First-principles data

In3GaSe3S [P3m1], +2% biaxial strain in the (0001) plane | PBE+D3(BJ) | strain normal to the (0001) plane: -1.302 %
MnFeC2O6 [R-3], -1.5% biaxial strain in the (0001) plane | DFT-PBE | strain normal to the (0001) plane: 1.634 %
Sc3InGa2N6 [No. 156], -1.2% biaxial strain in the (0001) plane | DFT-r2SCAN | strain normal to the (0001) plane: 0.542 %
ZrHf2C2Si [No. 156], -1.2% biaxial strain in the (0001) plane | DFT-PBEsol | strain normal to the (0001) plane: 0.880 %